Calculated properties

According to r2SCAN with HSE06 band edges, Pd5In3 on GaN(0001) (remark: this method failed its lab check) has an n-type Schottky barrier of 1.08 eV and a p-type Schottky barrier of 2.07 eV. At the r2SCAN with HSE06 band edges level, Er3Si5 on AlSb(110) (remark: this method failed a lab check: a barrier's change between two contacts on one III–V crystal; this method failed a lab check: a barrier's change between two nitrides or other such compounds on Si or Ge; 4f levels left out) shows an n-type Schottky barrier of 0.88 eV and a p-type Schottky barrier of 0.69 eV. At the r2SCAN+rVV10 with HSE06 band edges level, Pm-3m NbRh3(110) on P31c Si3N4(10-10) (remark: this method failed a lab check: a barrier's change between two metals on one substrate) shows an n-type Schottky barrier of 3.70 eV and a p-type Schottky barrier of 2.44 eV. According to r2SCAN+rVV10 with HSE06 band edges, monolayer WSe2 on Fe(100) (remark: this method failed a lab check: a barrier's change between two contacts, against spectra) has an n-type Schottky barrier of 0.513 eV and a p-type Schottky barrier of 1.236 eV. At the r2SCAN+rVV10 with HSE06 band edges level, the 1L-ZrS2/NbSe2 interface (remark: this method failed a lab check: a barrier's change between two contacts, against spectra) shows an n-type Schottky barrier of 0.68 eV and a p-type Schottky barrier of 1.306 eV. At the r2SCAN with HSE06 band edges level, the 4H-SiC(0001)/Zr3Cu4Si2 interface (remark: this method failed its lab check) shows an n-type Schottky barrier of 0.67 eV and a p-type Schottky barrier of 2.46 eV. At the r2SCAN+rVV10 with HSE06 band edges level, monoclinic As2Te3(001) with a hexagonal Ti5Si3(10-10) overlayer (remark: this method failed a lab check: a barrier's change between two metals on one substrate) shows an n-type Schottky barrier of 0.04 eV and a p-type Schottky barrier of 0.62 eV. According to r2SCAN with HSE06 band edges, the F-terminated diamond(111)/TiSi interface (remark: this method failed its lab check) has an n-type Schottky barrier of 0.33 eV and a p-type Schottky barrier of 4.97 eV. At the r2SCAN with HSE06 band edges level, ScGa on Ga2AsSb(001) (remark: this method failed its lab check) shows an n-type Schottky barrier of -0.07 eV and a p-type Schottky barrier of 0.48 eV. According to r2SCAN with HSE06 band edges, the 6H-SiC(000-1)/Rh2Si interface (remark: this method failed its lab check) has an n-type Schottky barrier of 1.03 eV and a p-type Schottky barrier of 1.88 eV. At the r2SCAN+rVV10 with HSE06 band edges level, tetragonal Si3Ge(210) [diamond structure (310)] with a cubic BaNbO3(100) overlayer (remark: this method failed a lab check: a barrier's change between two metals on one substrate) shows an n-type Schottky barrier of 0.50 eV and a p-type Schottky barrier of 0.32 eV. According to r2SCAN+rVV10 with HSE06 band edges, rhombohedral MoS2(0001) with a cubic Ta(110) overlayer (remark: this method failed a lab check: a barrier's change between two metals on one substrate) has an n-type Schottky barrier of 0.70 eV and a p-type Schottky barrier of 0.71 eV. According to r2SCAN with HSE06 band edges, the H-terminated diamond(110)/ZrNi interface (remark: this method failed its lab check) has an n-type Schottky barrier of 4.56 eV and a p-type Schottky barrier of 0.74 eV. According to r2SCAN+rVV10 with HSE06 band edges, orthorhombic CaSnO3(010) with a tetragonal ZrSiSe(001) overlayer (remark: this method failed a lab check: a barrier's change between two metals on one substrate) has an n-type Schottky barrier of 1.75 eV and a p-type Schottky barrier of 2.45 eV. At the r2SCAN+rVV10 with HSE06 band edges level, cubic Gd2O3(110) with a cubic YAg(110) overlayer (remark: this method failed a lab check: a barrier's change between two metals on one substrate; 4f levels left out) shows an n-type Schottky barrier of 0.84 eV and a p-type Schottky barrier of 4.55 eV. According to r2SCAN+rVV10 with HSE06 band edges, Au(001) on MgWO4(−111) (wolframite structure) has an n-type Schottky barrier of 0.93 eV. According to r2SCAN with HSE06 band edges, the Si(111)/HfSi2 interface, with segregated P (remark: this method failed its lab check) has an n-type Schottky barrier of 0.41 eV and a p-type Schottky barrier of 0.71 eV. According to r2SCAN+rVV10 with HSE06 band edges, rhombohedral YOF(0001) with a cubic Nb3Ge(111) overlayer (remark: this method failed a lab check: a barrier's change between two metals on one substrate) has an n-type Schottky barrier of 2.01 eV and a p-type Schottky barrier of 4.65 eV. At the r2SCAN with HSE06 band edges level, the SiGe(001)/ScPd interface (remark: this method failed its lab check) shows an n-type Schottky barrier of 0.27 eV and a p-type Schottky barrier of 0.77 eV. According to r2SCAN with hybrid band edges, the amorphous Si0.6Nb0.4O2.2–InP interface (remark: a learned potential made the glass; this method failed its lab check) has an electron barrier height of 1.752 eV and a hole barrier height of 3.585 eV. According to r2SCAN with HSE06 band edges, the SiGe(110)/Ta3B4 interface (remark: this method failed its lab check) has an n-type Schottky barrier of 0.54 eV and a p-type Schottky barrier of 0.50 eV. According to r2SCAN with HSE06 band edges, the BAs(110)/In interface (remark: this method failed a lab check: a barrier's change between two contacts on one III–V crystal; this method failed a lab check: a barrier's change between two nitrides or other such compounds on Si or Ge) has an n-type Schottky barrier of 1.55 eV and a p-type Schottky barrier of 0.21 eV. According to r2SCAN with hybrid band edges, the amorphous Hf0.7Y0.3O1.13N0.48–1L-WSe2 interface (remark: a learned potential made the glass; this method failed its lab check) has an electron barrier height of 1.476 eV and a hole barrier height of 0.987 eV. At the r2SCAN with hybrid band edges level, the amorphous SiTiO4–GaN interface (remark: a learned potential made the glass; this method failed a lab check: barrier for electrons) shows an electron barrier height of 1.576 eV. At the r2SCAN with HSE06 band edges level, the AlGaN2(0001)/CrP2 interface (remark: this method failed its lab check) shows an n-type Schottky barrier of 1.55 eV and a p-type Schottky barrier of 2.64 eV. According to r2SCAN+rVV10 with HSE06 band edges, Ni(111)/rock salt-structured BaO(001) has an n-type Schottky barrier of 1.33 eV. According to r2SCAN+rVV10 with HSE06 band edges, Al(001)/HfO2(100) (polar orthorhombic hafnia type) has an n-type Schottky barrier of 1.47 eV. In the lab, Al on HfO2 shows a Schottky barrier for electrons of 2.3 eV (film, Al/HfO2/SiO2/Si stack, internal photoemission). At the r2SCAN+rVV10 with HSE06 band edges level, hexagonal WS2(0001) with a cubic LaMg(111) overlayer (remark: this method failed a lab check: a barrier's change between two metals on one substrate) shows an n-type Schottky barrier of 0.42 eV and a p-type Schottky barrier of 1.08 eV. According to r2SCAN with HSE06 band edges, the SiGe(001)/Rh interface has an n-type Schottky barrier of 0.74 eV and a p-type Schottky barrier of 0.29 eV. At the r2SCAN with HSE06 band edges level, the diamond(110)/Mg interface (remark: this method failed its lab check) shows an n-type Schottky barrier of 3.94 eV and a p-type Schottky barrier of 1.36 eV. In the lab, Mg on C (diamond) shows a Schottky barrier for holes of 0.94 eV ((001) face, hydrogen-terminated surface, I-V). At the r²SCAN level, NiGe(010)/Ge(001) junction with Ti replacing Ni at the interface (1.55 x 10^14 cm^-2) (remark: the Fermi level reaches a band edge; an idealized interface; this method failed its lab check) shows a Schottky barrier height for electrons, φ_Bn of 0.35 eV and a hole barrier height of 0.01 eV. According to r2SCAN with HSE06 band edges, VZn3 on H-terminated diamond(110) (remark: this method failed its lab check) has an n-type Schottky barrier of 4.83 eV and a p-type Schottky barrier of 0.47 eV.